Task: estimate the r²SCAN result for Pu5Pt3 (P63/mcm).
Answer: imaginary part of the interband dielectric function at 0.5 eV 88, imaginary part of the interband dielectric function at 0.75 eV 61, imaginary part of the interband dielectric function at 1 eV 49, imaginary part of the interband dielectric function at 1.25 eV 40, imaginary part of the interband dielectric function at 1.5 eV 31 and imaginary part of the interband dielectric function at 2 eV 25